First-principles data

PBEsol ΔSCF on r2SCAN+rVV10 geometries predicts that a C atom (in a molecule with no bond to the surface; bonded to 2 C and 2 Co) of intact adsorbed dicobalt hexacarbonyl tert-butylacetylene on a-SiO2 with OH coverage of 4.1 nm⁻² (adsorbed at an areal density of 0.69/nm²) (remark: its lab check passed, but had no case like this; one small patch, and a learned potential made the glass; the surface is metastable, as it has a lower form) has a binding energy Eb of the carbon 1s level with respect to the vacuum level of the surface without adsorbates (calibrated to one measured line) of 289.91 eV.